Computed values

## Rb2Pd3PtSe6 in P-3m1
r²SCAN+rVV10 results
density: 6.08 g/cc
energy relative to the most stable decomposition products: 8 meV atom⁻¹
cohesive energy per atom: 3.81 eV atom⁻¹

## LiMoN2 in R3m
r2SCAN results
remark: the magnetic order is undecided
maximum local magnetic moment: 0.10 Bohr magnetons
saturation magnetisation μ_0M_s: 0.08 T
absolute value of the spin polarization at EF: 29 %
min(E_non-FM) − EFM: 3.2 meV per magnetic atom

## SrAl3 in Cmcm
r2SCAN results
ΔHf: -0.27 eV atom⁻¹

## ZnPdO3(0001) in R-3
r²SCAN+rVV10 results
surface energy per unit area: 0.77 J m-2

## VBO4 in P2/c
r²SCAN+U results
density: 2.94 g/cc
energy relative to the most stable decomposition products: 8 meV atom⁻¹

## InTi2O5 in C2/m
r2SCAN results
density: 4.81 g/cc

## TlNbO2Br2 in Amm2
HSE06 results
calculated min. direct gap: 3.15 eV

## ordered Na2Ga0.5Al0.5TaO5 in Pmc2_1
HSE06 results
calculated band gap Eg: 4.02 eV